Calculated properties

Within r²SCAN+rVV10, a surface O atom (bonded to 3 Hf, and to W of the adsorbate; 1.3 Å below the adsorbate-free surface's top heavy atom) beside the adsorbed product of the step O-H* + W(NtBu)2(NMe2)2 → O-W(NtBu)2(NMe2)* + HNMe2 on hydroxylated monoclinic HfO2(-111), with 2.3 terminal OH and 2.3 bridging OH per nm² (coverage 0.76 per nm²) (remark: the product may have lower forms) is found to have a shortest O–Hf bond length of 2.17 Å, a largest bond length d(O–Hf) of 2.24 Å and a length of the O-W bond to the adsorbed species of 2.18 Å.